At the r2SCAN+rVV10 level, Ba₃NbO₆ (barium niobium oxide) (space group P1) shows an E_form of -2.9 eV per atom.